Simulation summary

an isolated pair of neutral Ne and In atoms, lowest electronic state found, relative to the separate atoms by scalar-relativistic Hartree-Fock (remark: not checked against measurements) → interaction potential at an internuclear distance of 0.5 Å 976.1 eV, interaction potential at an internuclear distance of 0.6 Å 553.1 eV, interaction potential at an internuclear distance of 0.7 Å 331.8 eV, interaction potential at an internuclear distance of 0.8 Å 209.7 eV, interaction potential at an internuclear distance of 0.9 Å 137.4 eV, interaction potential at an internuclear distance of 1 Å 89.79 eV
isolated neutral Co–Sb diatomic system, lowest potential curve found, separated-atom asymptote set to zero by scalar-relativistic CCSD(T) (remark: not checked against measurements; less sure, as one determinant describes the pair poorly) → interaction potential at an internuclear distance of 1.2 Å 63.79 eV
isolated neutral P–Te diatomic system, lowest potential curve found, separated-atom asymptote set to zero by scalar-relativistic Hartree-Fock (remark: not checked against measurements) → interaction potential at an internuclear distance of 0.6 Å 866.6 eV, interaction potential at an internuclear distance of 0.7 Å 525.4 eV, interaction potential at an internuclear distance of 0.8 Å 323.1 eV, interaction potential at an internuclear distance of 0.9 Å 206.8 eV, interaction potential at an internuclear distance of 1 Å 137.7 eV, interaction potential at an internuclear distance of 1.1 Å 94.16 eV
isolated neutral C–Mn diatomic system, lowest potential curve found, separated-atom asymptote set to zero by scalar-relativistic ωB97M-V (remark: not checked against measurements) → interaction potential at an internuclear distance of 0.1 Å 10766.1 eV, interaction potential at an internuclear distance of 0.125 Å 7521.1 eV, interaction potential at an internuclear distance of 0.15 Å 5499.6 eV, interaction potential at an internuclear distance of 0.2 Å 3171.2 eV, interaction potential at an internuclear distance of 0.25 Å 1958.2 eV, interaction potential at an internuclear distance of 0.3 Å 1282.3 eV
an isolated pair of neutral Ba and Re atoms, lowest electronic state found, relative to the separate atoms by scalar-relativistic r2SCAN (remark: not checked against measurements; lacks spin-orbit coupling, which matters here) → interaction potential at an internuclear distance of 1.2 Å 130.5 eV, interaction potential at an internuclear distance of 1.3 Å 83.67 eV, interaction potential at an internuclear distance of 1.4 Å 53.41 eV, interaction potential at an internuclear distance of 1.5 Å 33.34 eV, interaction potential at an internuclear distance of 1.6 Å 20.32 eV, interaction potential at an internuclear distance of 1.8 Å 6.612 eV
isolated neutral Ir–Tl diatomic system, lowest potential curve found, separated-atom asymptote set to zero by scalar-relativistic PBE0 (remark: not checked against measurements) → interaction potential at an internuclear distance of 1 Å 360.6 eV, interaction potential at an internuclear distance of 1.1 Å 230.5 eV
isolated neutral N–Si diatomic system, lowest potential curve found, separated-atom asymptote set to zero by scalar-relativistic LDA (remark: not checked against measurements) → interaction potential at an internuclear distance of 0.4 Å 501.9 eV, interaction potential at an internuclear distance of 0.45 Å 361.8 eV, interaction potential at an internuclear distance of 0.5 Å 266.9 eV, interaction potential at an internuclear distance of 0.6 Å 155.0 eV, interaction potential at an internuclear distance of 0.7 Å 96.78 eV, interaction potential at an internuclear distance of 0.8 Å 62.17 eV
an isolated pair of neutral Ar and Re atoms, lowest electronic state found, relative to the separate atoms by scalar-relativistic MP2 (remark: not checked against measurements; lacks spin-orbit coupling, which matters here) → interaction potential at an internuclear distance of 1.6 Å 12.66 eV, interaction potential at an internuclear distance of 1.8 Å 6.471 eV, interaction potential at an internuclear distance of 2 Å 3.338 eV, interaction potential at an internuclear distance of 2.2 Å 1.879 eV, interaction potential at an internuclear distance of 2.4 Å 1.114 eV, interaction potential at an internuclear distance of 2.6 Å 0.660 eV
isolated neutral Pd–Xe diatomic system, lowest potential curve found, separated-atom asymptote set to zero by scalar-relativistic LDA (remark: not checked against measurements) → interaction potential at an internuclear distance of 1.4 Å 44.28 eV, interaction potential at an internuclear distance of 1.5 Å 27.93 eV, interaction potential at an internuclear distance of 1.6 Å 17.31 eV, interaction potential at an internuclear distance of 1.8 Å 5.856 eV, interaction potential at an internuclear distance of 2 Å 1.125 eV, interaction potential at an internuclear distance of 2.2 Å -0.613 eV
isolated neutral Ga–In diatomic system, lowest potential curve found, separated-atom asymptote set to zero by scalar-relativistic MP2 (remark: not checked against measurements) → interaction potential at an internuclear distance of 1.4 Å 27.25 eV, interaction potential at an internuclear distance of 1.5 Å 17.43 eV, interaction potential at an internuclear distance of 1.6 Å 11.06 eV, interaction potential at an internuclear distance of 1.8 Å 3.920 eV, interaction potential at an internuclear distance of 2 Å 0.737 eV, interaction potential at an internuclear distance of 2.2 Å -0.634 eV
isolated neutral V–Ta diatomic system, lowest potential curve found, separated-atom asymptote set to zero by scalar-relativistic MP2 (remark: not checked against measurements; lacks spin-orbit coupling, which matters here; less sure, as one determinant describes the pair poorly) → interaction potential at an internuclear distance of 2 Å -0.803 eV
an isolated pair of neutral K and Ga atoms, lowest electronic state found, relative to the separate atoms by scalar-relativistic LDA (remark: not checked against measurements) → interaction potential at an internuclear distance of 0.5 Å 1116.5 eV, interaction potential at an internuclear distance of 0.6 Å 596.0 eV, interaction potential at an internuclear distance of 0.7 Å 344.4 eV, interaction potential at an internuclear distance of 0.8 Å 214.4 eV, interaction potential at an internuclear distance of 0.9 Å 140.0 eV, interaction potential at an internuclear distance of 1 Å 93.25 eV
isolated neutral Ag–Hf diatomic system, lowest potential curve found, separated-atom asymptote set to zero by scalar-relativistic CCSD(T) (remark: not checked against measurements) → interaction potential at an internuclear distance of 0.45 Å 5274.1 eV, interaction potential at an internuclear distance of 0.9 Å 390.4 eV, interaction potential at an internuclear distance of 1 Å 237.8 eV
isolated neutral Ne–Pb diatomic system, lowest potential curve found, separated-atom asymptote set to zero by scalar-relativistic CCSD(T) (remark: not checked against measurements) → interaction potential at an internuclear distance of 0.35 Å 3439.3 eV, interaction potential at an internuclear distance of 0.4 Å 2417.4 eV, interaction potential at an internuclear distance of 0.45 Å 1741.9 eV, interaction potential at an internuclear distance of 0.5 Å 1275.3 eV, interaction potential at an internuclear distance of 0.6 Å 712.6 eV, interaction potential at an internuclear distance of 0.7 Å 421.3 eV
an isolated pair of neutral Mg and Cs atoms, lowest electronic state found, relative to the separate atoms by scalar-relativistic CCSD(T) (remark: not checked against measurements) → interaction potential at an internuclear distance of 1.1 Å 88.93 eV, interaction potential at an internuclear distance of 1.2 Å 64.64 eV, interaction potential at an internuclear distance of 1.3 Å 47.64 eV, interaction potential at an internuclear distance of 1.4 Å 35.22 eV, interaction potential at an internuclear distance of 1.5 Å 26.04 eV, interaction potential at an internuclear distance of 1.6 Å 19.32 eV
isolated neutral Ne–Ta diatomic system, lowest potential curve found, separated-atom asymptote set to zero by scalar-relativistic ωB97M-V (remark: not checked against measurements; lacks spin-orbit coupling, which matters here) → interaction potential at an internuclear distance of 0.8 Å 194.0 eV, interaction potential at an internuclear distance of 0.9 Å 120.1 eV, interaction potential at an internuclear distance of 1 Å 76.78 eV, interaction potential at an internuclear distance of 1.1 Å 49.76 eV, interaction potential at an internuclear distance of 1.2 Å 32.42 eV, interaction potential at an internuclear distance of 1.3 Å 21.18 eV
an isolated pair of neutral Sr and W atoms, lowest electronic state found, relative to the separate atoms by scalar-relativistic PBE0 (remark: not checked against measurements; lacks spin-orbit coupling, which matters here) → interaction potential at an internuclear distance of 1.1 Å 144.4 eV, interaction potential at an internuclear distance of 1.2 Å 93.29 eV, interaction potential at an internuclear distance of 1.3 Å 61.08 eV, interaction potential at an internuclear distance of 1.4 Å 39.93 eV, interaction potential at an internuclear distance of 1.5 Å 25.66 eV, interaction potential at an internuclear distance of 1.6 Å 16.37 eV
isolated neutral Al–Tc diatomic system, lowest potential curve found, separated-atom asymptote set to zero by scalar-relativistic MP2 (remark: not checked against measurements) → interaction potential at an internuclear distance of 1.2 Å 39.69 eV, interaction potential at an internuclear distance of 1.3 Å 25.14 eV, interaction potential at an internuclear distance of 1.4 Å 15.63 eV, interaction potential at an internuclear distance of 1.6 Å 5.249 eV, interaction potential at an internuclear distance of 1.8 Å 0.804 eV, interaction potential at an internuclear distance of 2 Å -0.498 eV
isolated neutral N–Kr diatomic system, lowest potential curve found, separated-atom asymptote set to zero by scalar-relativistic ωB97M-V (remark: not checked against measurements) → interaction potential at an internuclear distance of 1.5 Å 5.222 eV, interaction potential at an internuclear distance of 1.6 Å 3.943 eV, interaction potential at an internuclear distance of 1.8 Å 2.762 eV, interaction potential at an internuclear distance of 2 Å 2.107 eV, interaction potential at an internuclear distance of 2.2 Å 1.120 eV, interaction potential at an internuclear distance of 2.4 Å 0.566 eV
isolated neutral Os–Pt diatomic system, lowest potential curve found, separated-atom asymptote set to zero by scalar-relativistic r2SCAN (remark: not checked against measurements; lacks spin-orbit coupling, which matters here) → interaction potential at an internuclear distance of 1.8 Å 1.533 eV, interaction potential at an internuclear distance of 2 Å -2.845 eV, interaction potential at an internuclear distance of 2.2 Å -3.967 eV
isolated neutral B–Ni diatomic system, lowest potential curve found, separated-atom asymptote set to zero by scalar-relativistic MP2 (remark: not checked against measurements) → interaction potential at an internuclear distance of 0.8 Å 45.89 eV, interaction potential at an internuclear distance of 0.9 Å 24.27 eV, interaction potential at an internuclear distance of 1.2 Å 0.916 eV
isolated neutral Al–Se diatomic system, lowest potential curve found, separated-atom asymptote set to zero by scalar-relativistic CCSD(T) (remark: not checked against measurements; the basis may hold a barely bound electron too tightly) → interaction potential at an internuclear distance of 0.6 Å 521.1 eV
isolated neutral Ni–Rh diatomic system, lowest potential curve found, separated-atom asymptote set to zero by scalar-relativistic MP2 (remark: not checked against measurements; less sure, as one determinant describes the pair poorly) → interaction potential at an internuclear distance of 1.8 Å -1.430 eV
neutral Ar atom interacting with a second neutral Ar atom in vacuum, lowest potential curve found, separated-atom asymptote set to zero by scalar-relativistic r2SCAN (remark: this method missed its lab check on noble gases' repulsion below 80 eV) → interaction potential at an internuclear distance of 1 Å 94.68 eV, interaction potential at an internuclear distance of 1.1 Å 64.84 eV, interaction potential at an internuclear distance of 1.2 Å 46.71 eV, interaction potential at an internuclear distance of 1.3 Å 35.37 eV, interaction potential at an internuclear distance of 1.4 Å 27.29 eV, interaction potential at an internuclear distance of 1.5 Å 20.63 eV
isolated neutral Ti–Se diatomic system, lowest potential curve found, separated-atom asymptote set to zero by scalar-relativistic LDA (remark: not checked against measurements) → interaction potential at an internuclear distance of 2 Å -5.413 eV
isolated neutral Ru–W diatomic system, lowest potential curve found, separated-atom asymptote set to zero by scalar-relativistic LDA (remark: not checked against measurements) → interaction potential at an internuclear distance of 0.35 Å 10784.9 eV, interaction potential at an internuclear distance of 0.4 Å 7374.1 eV, interaction potential at an internuclear distance of 0.45 Å 5125.8 eV, interaction potential at an internuclear distance of 0.5 Å 3603.7 eV, interaction potential at an internuclear distance of 0.6 Å 1916.5 eV, interaction potential at an internuclear distance of 0.7 Å 1088.6 eV
isolated neutral Li–I diatomic system, lowest potential curve found, separated-atom asymptote set to zero by scalar-relativistic PBE0 (remark: not checked against measurements) → interaction potential at an internuclear distance of 0.8 Å 88.31 eV, interaction potential at an internuclear distance of 0.9 Å 57.53 eV, interaction potential at an internuclear distance of 1 Å 38.79 eV, interaction potential at an internuclear distance of 1.1 Å 26.72 eV, interaction potential at an internuclear distance of 1.2 Å 18.34 eV, interaction potential at an internuclear distance of 1.3 Å 12.19 eV
isolated neutral Al–In diatomic system, lowest potential curve found, separated-atom asymptote set to zero by scalar-relativistic MP2 (remark: not checked against measurements) → interaction potential at an internuclear distance of 1.1 Å 68.05 eV, interaction potential at an internuclear distance of 1.2 Å 44.60 eV, interaction potential at an internuclear distance of 1.3 Å 29.84 eV, interaction potential at an internuclear distance of 1.4 Å 20.21 eV, interaction potential at an internuclear distance of 1.5 Å 13.73 eV, interaction potential at an internuclear distance of 1.6 Å 9.269 eV
an isolated pair of neutral Rh and Hg atoms, lowest electronic state found, relative to the separate atoms by scalar-relativistic ωB97M-V (remark: not checked against measurements) → interaction potential at an internuclear distance of 0.9 Å 454.5 eV, interaction potential at an internuclear distance of 1 Å 284.9 eV, interaction potential at an internuclear distance of 1.1 Å 184.1 eV, interaction potential at an internuclear distance of 1.2 Å 120.2 eV, interaction potential at an internuclear distance of 1.3 Å 78.93 eV, interaction potential at an internuclear distance of 1.4 Å 51.82 eV
an isolated pair of neutral O and Xe atoms, lowest electronic state found, relative to the separate atoms by scalar-relativistic ωB97M-V (remark: not checked against measurements) → interaction potential at an internuclear distance of 1.8 Å 0.578 eV, interaction potential at an internuclear distance of 2 Å 0.508 eV, interaction potential at an internuclear distance of 2.2 Å 0.666 eV, interaction potential at an internuclear distance of 2.4 Å 0.295 eV, interaction potential at an internuclear distance of 2.6 Å 0.112 eV, interaction potential at an internuclear distance of 2.8 Å 0.025 eV
an isolated pair of neutral Co and Zn atoms, lowest electronic state found, relative to the separate atoms by scalar-relativistic CCSD(T) (remark: not checked against measurements) → interaction potential at an internuclear distance of 0.7 Å 391.3 eV, interaction potential at an internuclear distance of 0.8 Å 240.3 eV, interaction potential at an internuclear distance of 0.9 Å 146.8 eV, interaction potential at an internuclear distance of 1 Å 89.94 eV, interaction potential at an internuclear distance of 1.1 Å 56.21 eV, interaction potential at an internuclear distance of 1.2 Å 35.86 eV
isolated neutral H–Ir diatomic system, lowest potential curve found, separated-atom asymptote set to zero by scalar-relativistic LDA (remark: not checked against measurements) → interaction potential at an internuclear distance of 0.07 Å 8346.3 eV, interaction potential at an internuclear distance of 0.1 Å 4749.7 eV, interaction potential at an internuclear distance of 0.125 Å 3247.3 eV, interaction potential at an internuclear distance of 0.15 Å 2320.5 eV, interaction potential at an internuclear distance of 0.2 Å 1287.3 eV, interaction potential at an internuclear distance of 0.25 Å 782.9 eV